Formula & Space group & Case & Theory & Average DOS within approximately ±0.4 eV of the Fermi level [states/eV per atom] \\
\hline
As1 Sb1 Y2 & R$\bar{3}$m & Hf-on-Y substitution, 1/14 substitution & HISS & 0.120 \\
MgTaPd6 & P4/mmm & Cu substituting for Mg, 1 in 4 & DFT-PBEsol & 0.579 \\
Pu1 Rh3 & Pm$\bar{3}$m & - & DFT-PBEsol & 3.509 \\
As4 La8 P1 Se3 & R$\bar{3}$m & neutral As monovacancy (site 1 of 2), 32-site supercell & DFT-HSE06 & 0.360 \\
La2AsBr2 & P-3m1 & - & rev-vdW-DF2 & 0.372 \\
Al1 Ir1 W6 & Pm$\bar{3}$ & Hg-on-Al substitution, 1/4 substitution & SCAN & 0.717 \\
N8 Nb5 Ta3 & P$\bar{6}$m2 & - & DFT-HSE06 & 0.140 \\
Ge2 W1 & I4/mmm & - & r²SCAN+SOC & 0.228 \\
Ag2CuSn2 & Fmmm & - & DFT (LDA) & 0.377 \\
Al1 As1 In5 N5 & P1 & - & HSEsol+SOC & 0.053 \\
Rh2 Sn4 Zn1 & R$\bar{3}$m & - & DFT-PBEsol & 0.439 \\
Zr5CN4 & Immm & neutral B interstitial, 30-atom cell & MS-PBEl & 0.282 \\